Simulation summary

crystal; space group; functional; E_form [eV/atom]
NaAg2Cl5; Cmcm; r2SCAN+rVV10; -0.92
CsAl3P6O20; Aea2; r2SCAN meta-GGA; -2.67
La2Co2Ga2N; C2/m; r2SCAN meta-GGA; -0.65
La5Mg4Al; P4/mmm; r2SCAN meta-GGA; -0.18
Sr2Rh3Cu; R-3m; r2SCAN meta-GGA; -0.25
C10H7F2MnO2; P-1; r2SCAN+rVV10; -0.30
TiRhCuAl; F-43m; r2SCAN meta-GGA; -0.67
monoclinic Nd2Ti2O7; P2_1; r2SCAN meta-GGA; -3.60
Pd3Cu5; Cmmm; r2SCAN meta-GGA; -0.10
CoBrF; C2/m; r2SCAN+U+rVV10; -1.45
Cu6Au3Ga; P2_1/m; r2SCAN meta-GGA; -0.05
Sm(HSeO3)(SeO3)·2H2O; P2_12_12_1; r2SCAN+rVV10; -1.48
C18H28N4O8; P-1; r2SCAN+rVV10; -0.42
SrCaSn2Cl8; P-1; r2SCAN+rVV10; -1.99
Li3MnH7; Cm; r2SCAN meta-GGA; -0.23
Rb2NaMnBr6; Fm-3m; r2SCAN+U+rVV10; -1.52